DFT results

(cyclopentadienyl)tris(dimethylamido)hafnium adsorbed on a full inhibitor layer of octylphosphonic acid (bound by OctPO3H2 + OH* → PC8H17O3* + H* + H2O; 5.0 per nm²), less one molecule per cell, on amorphous HfO2 with 6.7 OH per nm² (1.19 nm² cell) was studied in transition-state theory on ωB97M-V//r²SCAN+rVV10 (remark: not checked against measurements; one patch of a glass that a learned potential made; the reference layer relaxed to a lower form; with estimated vibrations), where its Arrhenius E_des for intact molecular desorption at 250 °C equals 0.76 eV, its 150 °C rate constant for desorption as the intact molecule, as log10(k/s⁻¹) equals 10.0, its 250 °C rate constant for desorption as the intact molecule, as log10(k/s⁻¹) equals 11.8 and its 350 °C rate constant for desorption as the intact molecule, as log10(k/s⁻¹) equals 12.9. MoCl5 adsorbed on a full inhibitor layer of butylamine (bound by BuNH2 → C4H10N* + ½ H2; 5.6 per nm²), less one molecule per cell, on bare TiN(100) (1.78 nm² cell) was studied in rev-vdW-DF2//r²SCAN+rVV10 (remark: not checked against measurements), where its adsorption energy for molecular (undissociated) adsorption, negative if favourable equals -2.48 eV.